First-principles data

Calculations on an ordered alloy with gallium at a site fraction x = 1/4 on the indium sublattice of InP in F-43m (neutral In3GaP4 cell of symmetry P-43m, in tension along [111], other stresses relaxed) with r2SCAN yield a transverse strain (along [1-10], at 13.2% tensile strain) of -1.8 %, a transverse strain (along [1-10], at 14.1% tensile strain) of -1.8 %, a transverse strain (along [1-10], at 14.6% tensile strain) of -1.9 %, a transverse strain (along [1-10], at 14.8% tensile strain) of -1.9 % and a transverse strain (along [1-10], at 15% tensile strain) of -1.9 %.
Calculations on W in Im-3m (in tension along [111], other stresses relaxed) with r2SCAN yield a transverse strain (perpendicular to the load and to [1-10], at 30% tensile strain) of -7.0 %.
With r2SCAN, we obtain for an ordered alloy with germanium at a site fraction x = 1/16 on the silicon sublattice of Si in Fd-3m (neutral Si15Ge cell of symmetry F-43m, in tension along [111], other stresses relaxed) a transverse strain (perpendicular to the load and to [1-10], at 1% tensile strain) of -0.2 %, a transverse strain (perpendicular to the load and to [1-10], at 2.5% tensile strain) of -0.4 %, a transverse strain (perpendicular to the load and to [1-10], at 5% tensile strain) of -0.7 %, a transverse strain (perpendicular to the load and to [1-10], at 7.5% tensile strain) of -1.0 %, a transverse strain (perpendicular to the load and to [1-10], at 10% tensile strain) of -1.2 % and a transverse strain (perpendicular to the load and to [1-10], at 12.5% tensile strain) of -1.4 %.
Calculations on Mo in Im-3m (in tension along [111], other stresses relaxed) with r2SCAN yield a transverse strain (along [1-10], at 1% tensile strain) of -0.3 %, a transverse strain (along [1-10], at 2.5% tensile strain) of -0.8 %, a transverse strain (along [1-10], at 5% tensile strain) of -1.6 %, a transverse strain (along [1-10], at 7.5% tensile strain) of -2.3 %, a transverse strain (along [1-10], at 10% tensile strain) of -3.0 % and a transverse strain (along [1-10], at 12.5% tensile strain) of -3.7 %.
With r2SCAN, we obtain for GaAs in F-43m (in compression along [100], other stresses relaxed) a transverse strain (along [010], at 24% compressive strain) of 10.1 %, a transverse strain (along [010], at 26% compressive strain) of 11.0 % and a transverse strain (along [010], at 28% compressive strain) of 12.0 %.
Calculations on CSi in P6_3mc (4H polytype, in tension along [10-11], other stresses relaxed) with r2SCAN yield a transverse strain (along [-12-10], at 15% tensile strain) of -0.4 %, a transverse strain (along [-12-10], at 17.5% tensile strain) of -0.4 %, a transverse strain (along [-12-10], at 19.1% tensile strain) of -0.4 % and a transverse strain (along [-12-10], at 20% tensile strain) of -0.4 %.
With r2SCAN, we obtain for AlN in P6_3mc (wurtzite structure, in tension along [2-1-13], other stresses relaxed) a transverse strain (perpendicular to the load and to [01-10], at 26.2% tensile strain) of -12.9 %.
Calculations on an ordered alloy with boron at a site fraction x = 1/16 on the germanium sublattice of Ge in Fd-3m (neutral Ge15B cell of symmetry F-43m, in tension along [111], other stresses relaxed) with r2SCAN yield a transverse strain (perpendicular to the load and to [1-10], at 14.4% tensile strain) of -1.6 %, a transverse strain (perpendicular to the load and to [1-10], at 15% tensile strain) of -1.6 %, a transverse strain (perpendicular to the load and to [1-10], at 15.6% tensile strain) of -1.6 %, a transverse strain (perpendicular to the load and to [1-10], at 16.2% tensile strain) of -1.5 % and a transverse strain (perpendicular to the load and to [1-10], at 17.5% tensile strain) of -1.6 %.
With r2SCAN, we obtain for N4Si3 in P6_3/m (β-Si3N4-type structure, in compression along [2-1-10], other stresses relaxed) (remark: the structure may change to another form before the highest stress) a transverse strain (perpendicular to the load and to [0001], at 16% compressive strain) of 6.1 %, a transverse strain (perpendicular to the load and to [0001], at 16.2% compressive strain) of 6.1 %, a transverse strain (perpendicular to the load and to [0001], at 16.5% compressive strain) of 6.2 %, a transverse strain (perpendicular to the load and to [0001], at 17% compressive strain) of 6.4 %, a transverse strain (perpendicular to the load and to [0001], at 17.5% compressive strain) of 6.7 % and a transverse strain (perpendicular to the load and to [0001], at 18% compressive strain) of 6.8 %.
Calculations on Ta in Im-3m (under a constant hydrostatic pressure of 4 GPa, in tension along [100], other stresses relaxed, stress and strain counted from the hydrostatic state) with r2SCAN yield a transverse strain (along [010], at 1% tensile strain) of -0.4 %, a transverse strain (along [010], at 2.5% tensile strain) of -0.9 %, a transverse strain (along [010], at 5% tensile strain) of -1.8 %, a transverse strain (along [010], at 7.5% tensile strain) of -2.6 %, a transverse strain (along [010], at 10% tensile strain) of -3.4 % and a transverse strain (along [010], at 12.5% tensile strain) of -4.2 %.
With r2SCAN, we obtain for NTi in Fm-3m (in tension along [211], other stresses relaxed) a transverse strain (along [01-1], at 15% tensile strain) of -2.5 %, a transverse strain (along [01-1], at 17.5% tensile strain) of -2.9 % and a transverse strain (along [01-1], at 20% tensile strain) of -3.3 %.
Calculations on GaN in P6_3mc (wurtzite structure, under a constant hydrostatic pressure of 8 GPa, in tension along [0001], other stresses relaxed, stress and strain counted from the hydrostatic state) with r2SCAN yield a transverse strain (perpendicular to the load and to [2-1-10], at 1% tensile strain) of -0.2 %, a transverse strain (perpendicular to the load and to [2-1-10], at 2.5% tensile strain) of -0.5 %, a transverse strain (perpendicular to the load and to [2-1-10], at 5% tensile strain) of -1.0 %, a transverse strain (perpendicular to the load and to [2-1-10], at 7.5% tensile strain) of -1.3 %, a transverse strain (perpendicular to the load and to [2-1-10], at 10% tensile strain) of -1.6 % and a transverse strain (perpendicular to the load and to [2-1-10], at 12.5% tensile strain) of -1.7 %.
Calculations on LiNbO3 in R3c (LiNbO3-type structure, in compression along [2-1-10], other stresses relaxed) with r2SCAN yield a transverse strain (perpendicular to the load and to [01-10], at 12% compressive strain) of 3.2 %, a transverse strain (perpendicular to the load and to [01-10], at 14% compressive strain) of 3.9 % and a transverse strain (perpendicular to the load and to [01-10], at 16% compressive strain) of 4.7 %.
Calculations on Al in Fm-3m (under a constant hydrostatic pressure of 4 GPa, in tension along [111], other stresses relaxed, stress and strain counted from the hydrostatic state) with r2SCAN yield a transverse strain (perpendicular to the load and to [1-10], at 15% tensile strain) of -2.6 %.
Calculations on CoSi2 in Fm-3m (fluorite-type structure, under a constant hydrostatic tension of 2 GPa, in tension along [111], other stresses relaxed, stress and strain counted from the hydrostatic state) with r2SCAN (remark: the structure may change to another form before the highest stress; past the first instability in r2SCAN) yield a transverse strain (perpendicular to the load and to [1-10], at 25% tensile strain) of -5.2 %, a transverse strain (perpendicular to the load and to [1-10], at 27.5% tensile strain) of -5.6 %, a transverse strain (perpendicular to the load and to [1-10], at 30% tensile strain) of -6.0 %, a transverse strain (perpendicular to the load and to [1-10], at 32.5% tensile strain) of -6.4 %, a transverse strain (perpendicular to the load and to [1-10], at 35% tensile strain) of -6.9 % and a transverse strain (perpendicular to the load and to [1-10], at 37.5% tensile strain) of -7.6 %.
Calculations on NiSi in Pnma (MnP-type structure, axes b < a < c, in compression along [100], other stresses relaxed) with r2SCAN yield a transverse strain (along [010], at 0.8% compressive strain) of 0.6 %, a transverse strain (along [010], at 2% compressive strain) of 1.5 %, a transverse strain (along [010], at 4% compressive strain) of 2.8 %, a transverse strain (along [010], at 6% compressive strain) of 3.9 %, a transverse strain (along [010], at 8% compressive strain) of 5.1 % and a transverse strain (along [010], at 10% compressive strain) of 6.2 %.
With r2SCAN, we obtain for Cu in Fm-3m (in compression along [110], other stresses relaxed) (remark: past the first instability in r2SCAN) a transverse strain (perpendicular to the load and to [001], at 20% compressive strain) of 0.0 %, a transverse strain (perpendicular to the load and to [001], at 22% compressive strain) of -0.5 %, a transverse strain (perpendicular to the load and to [001], at 24% compressive strain) of 0.6 %, a transverse strain (perpendicular to the load and to [001], at 26% compressive strain) of -0.1 %, a transverse strain (perpendicular to the load and to [001], at 28% compressive strain) of 1.5 % and a transverse strain (perpendicular to the load and to [001], at 30% compressive strain) of 0.9 %.
With r2SCAN, we obtain for BN in F-43m (in tension along [100], other stresses relaxed) a transverse strain (along [010], at 15% tensile strain) of -1.3 %, a transverse strain (along [010], at 17.5% tensile strain) of -1.3 %, a transverse strain (along [010], at 20% tensile strain) of -1.3 %, a transverse strain (along [010], at 22.5% tensile strain) of -1.1 % and a transverse strain (along [010], at 25% tensile strain) of -0.9 %.
With r2SCAN, we obtain for RuAl in Pm-3m (under a constant hydrostatic pressure of 8 GPa, in tension along [111], other stresses relaxed, stress and strain counted from the hydrostatic state) (remark: run without spin, though a magnetic state lies lower at the highest stress) a transverse strain (perpendicular to the load and to [1-10], at 1% tensile strain) of -0.3 %, a transverse strain (perpendicular to the load and to [1-10], at 2.5% tensile strain) of -0.6 %, a transverse strain (perpendicular to the load and to [1-10], at 5% tensile strain) of -1.3 %, a transverse strain (perpendicular to the load and to [1-10], at 7.5% tensile strain) of -1.9 %, a transverse strain (perpendicular to the load and to [1-10], at 10% tensile strain) of -2.5 % and a transverse strain (perpendicular to the load and to [1-10], at 12.5% tensile strain) of -3.1 %.
Calculations on CaF2 in Fm-3m (fluorite-type structure, in tension along [100], other stresses relaxed) with r2SCAN (remark: past the first instability in r2SCAN) yield a transverse strain (along [010], at 12.5% tensile strain) of -2.1 %, a transverse strain (along [010], at 15% tensile strain) of -2.4 %, a transverse strain (along [010], at 17.5% tensile strain) of -2.6 %, a transverse strain (along [010], at 20% tensile strain) of -2.7 %, a transverse strain (along [010], at 22.5% tensile strain) of -2.8 % and a transverse strain (along [010], at 25% tensile strain) of -2.8 %.
Calculations on TaN in P-6m2 (WC-type structure, under a constant hydrostatic tension of 2 GPa, in tension along [0001], other stresses relaxed, stress and strain counted from the hydrostatic state) with r2SCAN yield a transverse strain (along [2-1-10], at 15% tensile strain) of -1.5 %.
Calculations on O3SrTi in Pm-3m (cubic perovskite structure, in tension along [110], other stresses relaxed) with r2SCAN (remark: in r2SCAN the structure is unstable, or nearly so, even before it's strained; run without spin, though a magnetic state lies lower at the highest stress) yield a transverse strain (along [001], at 1% tensile strain) of -0.2 %, a transverse strain (along [001], at 2.5% tensile strain) of -0.6 %, a transverse strain (along [001], at 5% tensile strain) of -1.1 %, a transverse strain (along [001], at 7.5% tensile strain) of -1.6 %, a transverse strain (along [001], at 10% tensile strain) of -2.1 % and a transverse strain (along [001], at 12.5% tensile strain) of -2.5 %.
Calculations on HfO2 in P2_1/c (baddeleyite structure, axes a < b < c, β = 100°, in tension along [001], other stresses relaxed) with r2SCAN yield a transverse strain (along [010], at 7.8% tensile strain) of -2.9 %.
With r2SCAN, we obtain for NNb in Fm-3m (in tension along [111], other stresses relaxed) (remark: in r2SCAN the structure is unstable, or nearly so, even before it's strained) a transverse strain (along [1-10], at 1% tensile strain) of -0.4 %, a transverse strain (along [1-10], at 2.5% tensile strain) of -1.0 %, a transverse strain (along [1-10], at 5% tensile strain) of -1.9 %, a transverse strain (along [1-10], at 7.5% tensile strain) of -2.8 %, a transverse strain (along [1-10], at 10% tensile strain) of -3.7 % and a transverse strain (along [1-10], at 12.5% tensile strain) of -4.6 %.
Calculations on MgO in Fm-3m (in tension along [111], other stresses relaxed) with r2SCAN (remark: past the first instability in r2SCAN) yield a transverse strain (along [1-10], at 32.5% tensile strain) of 1.2 %, a transverse strain (along [1-10], at 35% tensile strain) of 1.6 %, a transverse strain (along [1-10], at 37.5% tensile strain) of 2.0 %, a transverse strain (along [1-10], at 40% tensile strain) of 2.5 %, a transverse strain (along [1-10], at 42.5% tensile strain) of 2.9 % and a transverse strain (along [1-10], at 45% tensile strain) of 3.3 %.
With r2SCAN, we obtain for C in Fd-3m (in tension along [211], other stresses relaxed) a transverse strain (along [01-1], at 1% tensile strain) of -0.1 %, a transverse strain (along [01-1], at 2.5% tensile strain) of -0.2 %, a transverse strain (along [01-1], at 5% tensile strain) of -0.3 %, a transverse strain (along [01-1], at 7.5% tensile strain) of -0.4 %, a transverse strain (along [01-1], at 10% tensile strain) of -0.4 % and a transverse strain (along [01-1], at 12.5% tensile strain) of -0.5 %.
With PBEsol, we obtain for Co in P6_3/mmc (in compression along [0001], other stresses relaxed) a transverse strain (perpendicular to the load and to [2-1-10], at 12% compressive strain) of 4.2 %, a transverse strain (perpendicular to the load and to [2-1-10], at 14% compressive strain) of 5.4 %, a transverse strain (perpendicular to the load and to [2-1-10], at 16% compressive strain) of 7.1 %, a transverse strain (perpendicular to the load and to [2-1-10], at 17% compressive strain) of 8.1 % and a transverse strain (perpendicular to the load and to [2-1-10], at 18% compressive strain) of 9.4 %.
Calculations on Pd in Fm-3m (in tension along [110], other stresses relaxed) with r2SCAN (remark: a lower, probably false magnetic state was set aside; run without spin, though a magnetic state lies lower at the highest stress) yield a transverse strain (along [001], at 8.1% tensile strain) of -7.9 %, a transverse strain (along [001], at 8.8% tensile strain) of -8.4 %, a transverse strain (along [001], at 9.4% tensile strain) of -8.9 %, a transverse strain (along [001], at 10% tensile strain) of -9.5 %, a transverse strain (along [001], at 10.6% tensile strain) of -10.0 % and a transverse strain (along [001], at 11.2% tensile strain) of -10.6 %.
With r2SCAN, we obtain for O2Si in P3_121 (α-quartz structure, in tension along [10-10], other stresses relaxed) a transverse strain (along [-12-10], at 27.5% tensile strain) of -3.5 %, a transverse strain (along [-12-10], at 30% tensile strain) of -3.6 %, a transverse strain (along [-12-10], at 32.5% tensile strain) of -3.5 %, a transverse strain (along [-12-10], at 35% tensile strain) of -3.4 %, a transverse strain (along [-12-10], at 37.5% tensile strain) of -3.2 % and a transverse strain (along [-12-10], at 40% tensile strain) of -3.0 %.
Calculations on Ga2O3 in C2/m (β-gallia-type structure, axes b < c < a, β = 104°, in tension along [10-1], other stresses relaxed) with r2SCAN (remark: past the first instability in r2SCAN) yield a transverse strain (along [010], at 10% tensile strain) of -2.3 %, a transverse strain (along [010], at 10.6% tensile strain) of -2.5 %, a transverse strain (along [010], at 11.2% tensile strain) of -2.6 % and a transverse strain (along [010], at 12.5% tensile strain) of -2.9 %.
Calculations on CW in P-6m2 (WC-type structure, in tension along [2-1-10], other stresses relaxed) with r2SCAN yield a transverse strain (perpendicular to the load and to [0001], at 15% tensile strain) of -4.5 %, a transverse strain (perpendicular to the load and to [0001], at 17.5% tensile strain) of -5.4 %, a transverse strain (perpendicular to the load and to [0001], at 20% tensile strain) of -6.2 %, a transverse strain (perpendicular to the load and to [0001], at 22.5% tensile strain) of -7.2 %, a transverse strain (perpendicular to the load and to [0001], at 25% tensile strain) of -8.5 % and a transverse strain (perpendicular to the load and to [0001], at 27.5% tensile strain) of -9.7 %.
With r2SCAN, we obtain for TiSi2 in Fddd (C54 structure, axes b < a < c, in tension along [001], other stresses relaxed) (remark: past the first instability in r2SCAN) a transverse strain (along [100], at 25% tensile strain) of -2.9 %.